Q: What does MACE-MPA-0 (machine-learned potential) give for YSc2In2N5 [Cm] (+1.5% biaxial strain in the (001) plane)?
A: The energy relative to the unstrained cell is 5.695 meV/atom and the mean in-plane stress, positive in tension is 4.617 GPa.

Q: What does r2SCAN+rVV10 give for Pb4CdSTe4 [R-3m, no. 166] (+3% strain along [1-100], no Poisson relaxation)?
A: The energy relative to the unstrained cell is 5.906 meV/atom and the uniaxial stress, positive in tension is 1.907 GPa.

Task: estimate the MS1 result for ordered Mg0.4Cd0.6S [R3m, no. 160] (biaxially strained by +1.5% in the (0001) plane, cell otherwise fixed).
Answer: energy relative to the unstrained cell 3.993 meV/atom and mean in-plane stress, positive in tension 1.918 GPa

Q: What does LDA give for ScInS3 [P2_1/m, no. 11] (+1.5% uniaxial deformation along [010])?
A: The energy relative to the unstrained cell is 1.273 meV/atom and the uniaxial stress, positive in tension is 1.145 GPa.

Q: What does LDA give for gamma-TeO2 [P212121] (+3% shear strain between [010] and [001]) (remark: doubtful: it relaxed to a cell whose proportions differ from the given one's by over 8%)?
A: The energy relative to the unstrained cell is 2.293 meV/atom and the shear stress is 1.745 GPa.

Task: estimate the r²SCAN result for LaPdCuZn [R3m, no. 160] (biaxially strained by -2.4% in the (11-20) plane) (remark: doubtful).
Answer: energy relative to the unstrained cell 8.836 meV/atom

Q: What does r2SCAN+D3(BJ) give for Cd4MgS4Se [R3m] (+1.6% biaxial strain in the (11-20) plane)?
A: The energy relative to the unstrained cell is 3.576 meV/atom and the mean in-plane stress, positive in tension is 1.437 GPa.

Task: estimate the PBEsol result for Sr2GeO4 [I4/mmm] (+1.5% biaxial strain in the (001) plane, other dimensions held).
Answer: energy relative to the unstrained cell 4.518 meV/atom and mean in-plane stress, positive in tension 3.928 GPa

Task: estimate the SevenNet-l3i5 (machine-learned potential) result for calcium hexafluorotitanate [Fm-3m, no. 225] (+2% uniaxial deformation along [110]).
Answer: energy relative to the unstrained cell 0.798 meV/atom and uniaxial stress, positive in tension 0.722 GPa

Task: estimate the EAM (force field) result for Ta2Co3Cu [R-3m] (+6.75% shear strain between [0001] and [1-100]).
Answer: energy relative to the unstrained cell 12.09 meV/atom and shear stress 4.400 GPa

Task: estimate the PBEsol result for tetragonal silicon disulfide [I-42d, no. 122] (-4.5% uniaxial deformation along [001]).
Answer: energy relative to the unstrained cell 2.915 meV/atom and uniaxial stress, positive in tension -0.949 GPa

Q: What does r2SCAN+rVV10 give for tetradymite-type Sb2SeTe2 [R-3m] (+4.5% shear strain between [1-100] and [0001])?
A: The energy relative to the unstrained cell is 2.685 meV/atom and the shear stress is 0.525 GPa.

Task: estimate the PBEsol result for ordered Mg0.5Cd0.25Zn0.25O [R-3m, no. 166] (+3% strain along [0001], no Poisson relaxation).
Answer: energy relative to the unstrained cell 7.781 meV/atom and uniaxial stress, positive in tension 8.535 GPa

Q: What does PET-OMAD-S+D3(BJ) (machine-learned potential) give for ordered In0.5Ga0.5S0.5Se0.5 [P3m1, no. 156] (biaxially strained by -1.5% in the (0001) plane)?
A: The energy relative to the unstrained cell is 3.649 meV/atom and the mean in-plane stress, positive in tension is -1.705 GPa.

Task: estimate the MS-PBEl result for orthorhombic nickel monosilicide [Pnma, no. 62] (biaxially strained by +1% in the (100) plane).
Answer: energy relative to the unstrained cell 1.942 meV/atom and mean in-plane stress, positive in tension 2.578 GPa

Q: What does PET-MAD-S 1.6 (machine-learned potential) give for ordered Ge0.25Si0.75 [P-6m2, no. 187] (biaxially strained by -3% in the (0001) plane)?
A: The energy relative to the unstrained cell is 25.05 meV/atom and the mean in-plane stress, positive in tension is -6.778 GPa.

Task: estimate the MACE-MPA-0 (machine-learned potential) result for PdAu2Zn2 [R-3m, no. 166] (biaxially strained by -1.5% in the (0001) plane, cell otherwise fixed).
Answer: energy relative to the unstrained cell 6.967 meV/atom and mean in-plane stress, positive in tension -4.860 GPa

Q: What does vdW-DF3-opt1 give for Ba2ZnSeO6 [Fm-3m, no. 225] (biaxially strained by -1.2% in the (001) plane)?
A: The energy relative to the unstrained cell is 1.716 meV/atom and the mean in-plane stress, positive in tension is -1.822 GPa.

Q: What does MEAM (force field) give for fcc iridium (biaxially strained by -1.6% in the (111) plane)?
A: The energy relative to the unstrained cell is 19.94 meV/atom and the mean in-plane stress, positive in tension is -14.72 GPa.

Task: estimate the r²SCAN result for Cs2OsO2F4 [C2/m, no. 12] (+1.2% uniaxial deformation along [001]).
Answer: energy relative to the unstrained cell 0.194 meV/atom and uniaxial stress, positive in tension 0.270 GPa

Task: estimate the BEEF-vdW result for Ge3Si6C [Cm, no. 8] (+1.5% uniaxial deformation along [001]).
Answer: energy relative to the unstrained cell 2.488 meV/atom and uniaxial stress, positive in tension 2.787 GPa

Q: What does PBEsol give for Zn5Se3STe [Cm] (-1% biaxial strain in the (001) plane)?
A: The energy relative to the unstrained cell is 1.238 meV/atom and the mean in-plane stress, positive in tension is -0.882 GPa.

Q: What does r2SCAN+SOC give for ordered GeS0.2Se0.2Te0.6 [Cm, no. 8] (biaxially strained by -1% in the (001) plane)?
A: The energy relative to the unstrained cell is 0.867 meV/atom and the mean in-plane stress, positive in tension is -0.547 GPa.

Q: What does r2SCAN+D4 give for Cu3AgCl4 [I-42m, no. 121] (biaxially strained by +1.6% in the (001) plane)?
A: The energy relative to the unstrained cell is 0.550 meV/atom and the mean in-plane stress, positive in tension is 0.274 GPa.

Task: estimate the PBEsol result for Tl2ZrCl4IBr [Cm, no. 8] (biaxially strained by +4.5% in the (001) plane, cell otherwise fixed).
Answer: energy relative to the unstrained cell 10.33 meV/atom and mean in-plane stress, positive in tension 0.995 GPa

Task: estimate the SevenNet-0 (machine-learned potential) result for ordered In0.25Al0.75P0.5Sb0.5 [Cm, no. 8] (biaxially strained by -1% in the (001) plane).
Answer: energy relative to the unstrained cell 1.312 meV/atom and mean in-plane stress, positive in tension -0.795 GPa

Q: What does AM05 give for LaNiBi [F-43m, no. 216] (sheared by +3.6% between the [001] and [110] axes)?
A: The energy relative to the unstrained cell is 2.822 meV/atom and the shear stress is 1.026 GPa.

Task: estimate the PET-OMat-S (machine-learned potential) result for La4Se3SCl4 [Pm, no. 6] (biaxially strained by -1.2% in the (001) plane).
Answer: energy relative to the unstrained cell 2.326 meV/atom and mean in-plane stress, positive in tension -1.249 GPa

Q: What does PET-MAD-S 1.6 (machine-learned potential) give for L12 TiRh3 (-1.5% uniaxial deformation along [111])?
A: The energy relative to the unstrained cell is 4.050 meV/atom and the uniaxial stress, positive in tension is -6.211 GPa.

Q: What does r2SCAN+D4 give for alpha-AgGaO2 [R-3m] (-2% uniaxial strain along [0001])?
A: The energy relative to the unstrained cell is 6.896 meV/atom and the uniaxial stress, positive in tension is -8.918 GPa.

Q: What does r2SCAN+D3(BJ) give for Sr2TeBr2 [R-3m] (+0.75% uniaxial strain along [0001])?
A: The energy relative to the unstrained cell is 0.099 meV/atom and the uniaxial stress, positive in tension is 0.115 GPa.

Task: estimate the r²SCAN result for blue gold (AuIn2) (+1.6% uniaxial deformation along [111]) (remark: doubtful).
Answer: energy relative to the unstrained cell 0.327 meV/atom